Calculated properties

Si: the Si(001) surface with 2 As, 1 P and 1 H added, structure ad9586 was studied in PBEsol, where its energy referenced to the starting point equals -3.17 eV.